DFT results

Compound	Symmetry	Case	Method	Remark	Result
Ca2MnIr4P3	P-4m2	Cu substituting for Ir (site 2 of 3), 25% Cu	DFT (r2SCAN)	not the ground state	density of electronic states g(E) within roughly 0.4 eV on either side of the Fermi level 0.541 states/eV per atom; DOS spin polarization near E_F 6.37 %; net spin magnetisation per cell 3.518 μB; highest spin moment of any atom 3.557 μB
Ba2NiAuAs2 (barium nickel gold arsenide)	P-6m2, no. 187	-	MVS	-	density of electronic states g(E) within roughly 0.4 eV on either side of the Fermi level 0.578 states/eV per atom
V-Ru compound V11Ru	C2/m, no. 12	tungsten on the vanadium site (site 1 of 5), on 1 of 22 sublattice sites	OFR2	-	density of electronic states g(E) within roughly 0.4 eV on either side of the Fermi level 1.265 states/eV per atom
Sc26CdN27	Fm-3m	-	hybrid DFT (HSE06)	-	density of electronic states g(E) within roughly 0.4 eV on either side of the Fermi level 0.119 states/eV per atom